Simulation summary

Within DFT-r2SCAN, rhombohedral N4 Sc1 Y1 Zr2(01-18) [R-3m] is found to have a surface energy per unit area of 1.43 J/m2.

Within DFT-r2SCAN, orthorhombic Li2 S3 Si1 [Cmc2₁] is found to have a bulk modulus K of 40 GPa.